Calculated properties

PET-OMat-S (machine-learned potential) predicts that a Sn dopant on a Ge site (Sn(Ge)) in CaRh6Ge3Sb (#187) (site fraction 1/9) has a substitutional energy of 0.47 eV.
DFT (PBEsol) gives Ge substituting for C (next to 6 Ti) in Ti3TaC2 (R-3m) (1 in 8) a substitutional energy of 3.35 eV.
PET-OMat-S (machine-learned potential) predicts that a C dopant on a S site (C(S)) (site 1 of 3) in Cu2HgSiS4 (#31) (site fraction 1/16) has a substitutional energy of 3.47 eV.
MACE-MPA-0 (machine-learned potential) predicts that a Cu dopant on an Au site (Cu(Au)) in Hf5Co2Au (#140) (site fraction 1/4) has a substitutional energy of 1.06 eV.
r²SCAN+SOC predicts that Cl substituting for S (site 1 of 2) in Nb2S (C2/m) (1 in 12) (remark: doubtful: it includes the strain energy of another functional's geometry) has a substitutional energy of 1.61 eV.
r2SCAN meta-GGA gives a Cd dopant on an In site (Cd(In)) in Au3Ag7In2 (#10) (site fraction 1/4) a substitutional energy of 0.15 eV.
DFT (PBEsol) predicts that an As dopant on an Al site (As(Al)) in MoSi2-type Au2Al (#139) (site fraction 1/9) has a substitutional energy of 1.71 eV.
r2SCAN meta-GGA predicts that a Zr dopant on a Ta site (Zr(Ta)) in trirutile Ta2VO6 (site fraction 1/8) (remark: not the ground state) has a substitutional energy of -1.87 eV.
HSE06 hybrid DFT predicts that Te substituting for Nb in fergusonite YNbO4 (C2/c) (1 in 8) has a substitutional energy of 7.83 eV.
rSCAN predicts that Sb substituting for As in In3P2As (Pmm2) (1 in 4) (remark: doubtful: it includes the strain energy of another functional's geometry) has a substitutional energy of 0.57 eV.
r²SCAN+SOC predicts that a P dopant on a N site (P(N)) (site 2 of 4) in Ga5N4As (#160) (site fraction 1/16) has a substitutional energy of 1.31 eV.
r²SCAN+rVV10 predicts that Mg substituting for V in NbVO5 (Pnma) (1 in 4) has a substitutional energy of 7.55 eV.
DFT (PBEsol) predicts that a Ta dopant on a Zr site (Ta(Zr)) (site 1 of 2) in Zr3MoRu2Si3 (#8) (site fraction 1/9) has a substitutional energy of 0.68 eV.
AM05 predicts that a Cu dopant on a Zn site (Cu(Zn)) in SrZn2P2 (#164) (site fraction 1/12) (remark: doubtful: it includes the strain energy of another functional's geometry) has a substitutional energy of 0.72 eV.
vdW-DF-cx gives Ni substituting for Cu (site 4 of 5) in CoCu7 (P2/m) (1 in 28) (remark: doubtful: it includes the strain energy of another functional's geometry) a substitutional energy of -0.03 eV.
vdW-DF3-opt2 predicts that a Br dopant on a N site (Br(N)) in pyrite-type PdN2 (site fraction 1/32) (remark: doubtful) has a substitutional energy of 2.60 eV.
HSE06 hybrid DFT predicts that a Cu dopant on a Pt site (Cu(Pt)) (site 1 of 4) in Ti2Pt9Ge (#123) (site fraction 1/18) has a substitutional energy of 0.31 eV.
r2SCAN meta-GGA gives a Se dopant on an As site (Se(As)) in Rb5AgAs2 (#166) (site fraction 1/8) (remark: doubtful) a substitutional energy of -0.50 eV.
r2SCAN meta-GGA predicts that Hf substituting for Ti in Ti4Co7Ge6 (Im-3m) (1 in 8) (remark: doubtful: it includes the strain energy of another functional's geometry) has a substitutional energy of -0.31 eV.
SevenNet-l3i5 (machine-learned potential) predicts that a Zn dopant on a Sn site (Zn(Sn)) in CaPd2Sn (#194) (site fraction 1/8) has a substitutional energy of 0.50 eV.
PET-MAD-S 1.6 (machine-learned potential) gives B substituting for C (next to 6 Ti) in Ti3TaC2As2 (P3m1) (1 in 8) a substitutional energy of 0.76 eV.
DFT-LDA gives a Sr dopant on a Na site (Sr(Na)) (site 2 of 2) in Na2CdSnS4 (#82) (site fraction 1/8) (remark: doubtful: it includes the strain energy of another functional's geometry) a substitutional energy of -1.00 eV.
optPBE-vdW gives a Cd dopant on a Cu site (Cd(Cu)) (6-fold site) in LaCu7O12 (#204) (site fraction 1/14) (remark: doubtful: it includes the strain energy of another functional's geometry) a substitutional energy of 0.13 eV.
DFT (PBEsol) predicts that a Sb dopant on an As site (Sb(As)) (next to 4 In) in In5Ga2P5As2 (#44) (site fraction 1/4) has a substitutional energy of 0.59 eV.